{"compound": "CaPd12", "space_group": "#191", "method": "r2SCAN", "average partial charge on calcium by Bader partitioning [e]": 1.45, "average partial charge on palladium by Bader partitioning [e]": -0.12}
{"compound": "LiBi2Cl7", "space_group": "#2", "method": "r2SCAN+SOC", "valence-band spin splitting [meV]": 0.00, "VB spin-splitting coefficient α [eV Å]": 0.00, "spin-splitting energy ΔE (CB) [meV]": 0.00, "coefficient α of the linear-in-k spin splitting in the conduction band [eV Å]": 0.00}